DFT results

The As(Se) defect (next to 3 Sb) in a sheet of GeSb₂Se₄ (in-plane strain ε_xx = ε_yy = +2.4%, 25% As) was studied in r²SCAN (remark: doubtful), where its workfunction equals 5.9 eV.
Within GGA-PBEsol, the (001) surface of Sc2SnO5 (space group Cmcm) (10.4 Å film) is found to have an E_vac − E_CBM of 2.1 eV.
Within GGA-PBE, a (100)-oriented surface of CeNi₂SiGe (space group I4mm) (film thickness 4.1 Å) is found to have a workfunction of 3.9 eV.
A neutral B vacancy in MnB2 (space group P6/mmm) (24-atom cell) was studied in r²SCAN, where its DOS near E_F (about ±0.4 eV) equals 0.249 states/eV per atom, its total spin moment per cell equals 0.000 Bohr magnetons and its largest local magnetic moment (spin contribution) equals 2.660 Bohr magnetons.